DFT results

Task: estimate the MACE-MPA-0 (machine-learned potential) result for tetragonal Rh3P2 in P-4m2.
Answer: heat of formation -0.66 eV atom⁻¹

Task: estimate the r2SCAN+rVV10 result for tetragonal Ta2V2WCr in P4mm.
Answer: heat of formation 0.03 eV atom⁻¹

Q: What does r²SCAN give for monoclinic Cd3Sc3As3SeS2 in Cm?
A: The heat of formation is -1.00 eV atom⁻¹.

Q: What does r²SCAN give for orthorhombic BaAl2Te4 in Cccm?
A: The heat of formation is -1.09 eV atom⁻¹.

Q: What does GGA-PBEsol give for Zr3Rh6Fe2Co in C2/m (remark: not the ground state)?
A: The heat of formation is -0.49 eV atom⁻¹.

Q: What does rVV10 give for ScBr2Cl in P1?
A: The heat of formation is -2.13 eV atom⁻¹.

Task: estimate the GGA-PBEsol result for hexagonal CuIn in P6/mmm.
Answer: heat of formation -0.02 eV atom⁻¹

Q: What does PET-OMAD-S (machine-learned potential) give for LaScP2 in R-3m?
A: The heat of formation is -1.44 eV atom⁻¹.

Q: What does HSE06 give for TaNi5 in F-43m?
A: The heat of formation is -0.09 eV atom⁻¹.

Q: What does GAM give for orthorhombic ordered Cs0.5Li0.5S in Imm2?
A: The heat of formation is -0.73 eV atom⁻¹.

Q: What does r²SCAN give for Zn6SeTe5 in R3?
A: The heat of formation is -0.60 eV atom⁻¹.

Task: estimate the vdW-DF result for CaPdCuZn in R3m.
Answer: heat of formation -0.48 eV atom⁻¹

Task: estimate the LDA result for orthorhombic Ag3Si in Cmmm.
Answer: heat of formation 0.15 eV atom⁻¹

Q: What does r2SCAN+D3(BJ) give for monoclinic Se2I in C2/m?
A: The heat of formation is -0.07 eV atom⁻¹.

Task: estimate the TM result for trigonal Co3Al2Ga in P-3m1.
Answer: heat of formation -0.54 eV atom⁻¹

Q: What does optB86b-vdW give for tetragonal RuPdP in P4/nmm (remark: doubtful: it includes the strain energy of another functional's geometry)?
A: The heat of formation is -0.43 eV atom⁻¹.

Q: What does rev-vdW-DF2 give for WMo2Al in Ama2 (remark: doubtful: it includes the strain energy of another functional's geometry)?
A: The heat of formation is -0.16 eV atom⁻¹.

Q: What does BEEF-vdW give for orthorhombic InGaS3 in Cmc2_1?
A: The heat of formation is -0.68 eV atom⁻¹.

Q: What does r²SCAN give for tetragonal CsSn4Bi3 in P4/mmm?
A: The heat of formation is -0.03 eV atom⁻¹.

Task: estimate the r2SCAN+SOC result for orthorhombic TiWMoSi6 in Fmm2.
Answer: heat of formation -0.38 eV atom⁻¹

Task: estimate the HSE06 result for tetragonal LaPtIrGe2 in I-4m2.
Answer: heat of formation -0.93 eV atom⁻¹

Q: What does optB86b-vdW give for BeHg3S2Te2 in R3m (remark: doubtful: it includes the strain energy of another functional's geometry)?
A: The heat of formation is -0.21 eV atom⁻¹.

Task: estimate the LDA result for MgPb2SnSe4 in C2/m.
Answer: heat of formation -0.63 eV atom⁻¹

Task: estimate the r²SCAN result for monoclinic Ca2N2H in C2/c.
Answer: heat of formation -0.72 eV atom⁻¹

Task: estimate the OFR2 result for orthorhombic HfTaTi2N4 in Pmm2.
Answer: heat of formation -1.74 eV atom⁻¹

Q: What does rev-vdW-DF2 give for trigonal Pt3SSe3Te2 in P3m1?
A: The heat of formation is -0.35 eV atom⁻¹.

Task: estimate the HSE06+D3(BJ) result for rhombohedral SiSbSe3 in R-3.
Answer: heat of formation -0.36 eV atom⁻¹

Q: What does HSE06 give for trigonal RaCaPd2O6 in P3m1?
A: The heat of formation is -1.34 eV atom⁻¹.

Q: What does SevenNet-l3i5 (machine-learned potential) give for L21 MnRh2Sb?
A: The heat of formation is -0.38 eV atom⁻¹.

Q: What does r²SCAN give for Ba2C3 in Pnnm?
A: The heat of formation is -0.21 eV atom⁻¹.

Q: What does SevenNet-0+D3(BJ) (machine-learned potential) give for triclinic GaBrI2 in P-1?
A: The heat of formation is -0.91 eV atom⁻¹.

Task: estimate the LDA result for rhombohedral ordered Zn0.2Hg0.8S0.4Te0.6 in R3m.
Answer: heat of formation -0.22 eV atom⁻¹